DFT results

Formula & Space group & Theory & Result \\
\hline
Cu3ZnAl2 & Immm & r²SCAN & ρ 6.751 g/cm³; average nearest-neighbor distance ⟨dNN⟩ 2.539 angstrom; cell length a 4.130 angstrom; b 5.962 angstrom; unit-cell parameter c 12.39 angstrom \\
V-W-Mo-Pd compound VWMoPd & #129 & r²SCAN & ρ 12.13 g/cm³; average nearest-neighbor distance ⟨dNN⟩ 2.666 angstrom \\